DFT results

Crystal & Space group & Case & Theory & Result \\
\hline
BaSc2Te4O12 & #2 & - & HSEsol & calculated energy gap 4.77 eV \\
W2CrTe4Se2 & P3m1 & spins ferromagnetic & vdW-DF-cx & N(E) within ~0.4 eV of EF 0.310 states/eV per atom; spin polarisation in the vicinity of the Fermi level 46.01 %; largest atomic spin magnetic moment 2.443 μ_B \\
C3H3BrN2O3 & #11 & (100) in-plane biaxial strain of +0.5% & HSE06+D3 & calculated energy gap 4.32 eV \\
ordered Ba0.5Sr0.5BF5 & #44 & - & HSE06 hybrid DFT & calculated min. direct gap 9.143 eV \\